Calculated properties

r2SCAN+rVV10 shifted to the HSE06 gap run on intermetallic Mg2PbBi2 [P-3m1] finished: calculated absorption onset energy minus bandgap = 0.26 eV, E_onset (direct absorption, α = 10/μm) = 1.17 eV, direct absorption coefficient at 589 nm = 130 per μm, ideal solar conversion efficiency of a 0.5 micron thick PV cell without phonon-assisted absorption = 18.6 %
r2SCAN run on vanadium nickel germanide VNi9Ge2 [P4/mmm] finished: lightness (L*) = 85, a* value = -2, color parameter b* = 4, colour coordinate C* (CIELAB) = 5
r2SCAN run on intermetallic W2Mo5Cr [P2/m] finished: ħω_p = 5.19 eV, rms band velocity at the Fermi level = 6.10 ×10⁵ m/s, resistivity–mean free path product (ρλ) = 12.2 ×10⁻¹⁶ Ω m², ωp,min = 4.97 eV, maximum plasma energy ħω_p = 5.43 eV, product of resistivity and electron mean free path along the most favourable axis = 11.0 ×10⁻¹⁶ Ω m²
r2SCAN+rVV10 run on Fr4Sb2Se5 [Cm] finished: closest Sb–Se contact distance = 2.53 angstrom, closest Fr–Se contact distance = 3.57 angstrom
r2SCAN+rVV10 run on Tl2AcBiS4 [P2/m] finished: mean atomic volume = 28.8 Å³/atom
r2SCAN run on strontium calcium gallium oxide SrCa2GaO [P4/mmm] finished: unscreened Drude plasma energy = 3.27 eV, minimum principal-axis bare plasma energy ħω_p,min = 1.97 eV, lowest plasmon excitation energy = 8.21 eV, fraction of incident sunlight absorbed by an opaque specimen = 60 %, luminous transmittance T_lum for a 10 nm thin film = 41 %, width of the hyperbolic region = 0.62 eV
r2SCAN run on lanthanum cobalt platinum germanide La2CoPt3Ge4 [P-4m2] finished: formation energy per atom = -0.93 eV atom⁻¹
r2SCAN+U run on barium calcium nickel fluoride BaCaNiF7 [P21/c] finished: calculated electronic band gap = 1.70 eV
r2SCAN+rVV10 run on CsPTeSe3 [C2/m] finished: closest P–Se contact distance = 2.13 angstrom, closest Te–Se contact distance = 2.79 angstrom, closest Cs–Se contact distance = 3.69 angstrom
r2SCAN run on CaMgRh [P-62m] finished: width of the hyperbolic region = 0.00 eV, avg. Im ε_inter for λ from 800 to 2500 nm = 43
r2SCAN run on intermetallic La2Ni9In [Cmmm] finished: relative change in magnetic moment per unit volumetric strain, (dM/M)/(dV/V) = 2.69, hydrostatic bulk modulus = 135 GPa
r2SCAN+rVV10 run on LaIn3Cl6 [P21/c] finished: formation energy per atom = -1.67 eV atom⁻¹
r2SCAN run on intermetallic Ca3Mg7Zn2 [R-3m] finished: lightness (L*) = 88, a* value = 1, color parameter b* = 3, colour coordinate C* (CIELAB) = 4
r2SCAN run on GdYS2F2 [P4mm] finished: Bader partial charge averaged over Gd sites = 2.08 e, Bader partial charge averaged over Y sites = 2.17 e, Bader partial charge averaged over S sites = -1.29 e, Bader partial charge averaged over F sites = -0.84 e
r2SCAN+rVV10 run on rubidium palladium vanadium sulfide RbPdVS4 [I4/mcm] finished: closest V–S contact distance = 2.15 angstrom, closest Pd–S contact distance = 2.33 angstrom, closest Rb–S contact distance = 3.40 angstrom
r2SCAN run on intermetallic K2Pd3Tl [R-3m] finished: DOS at the Fermi level = 0.27 per eV per atom